Simulation summary

Ru(0001), with a quarter layer of O in hcp hollows (2×2), surface Ru atom (bonded to O and 9 Ru, and to N of the adsorbate; 0.9 Å below the adsorbate-free surface's top heavy atom; one of 2 alike) beside intact adsorbed Hf(NEtMe)4, coverage 0.57 per nm²
functional: RPBE ΔSCF on r2SCAN+rVV10 geometries
remark: its lab check passed, but had no case like this
binding energy of the Ru 3d5/2 photoemission line (zero at the Fermi level, calibrated using one measured line): 280.12 eV
Ru 3d5/2 core-level shift with respect to the substrate line: 0.12 eV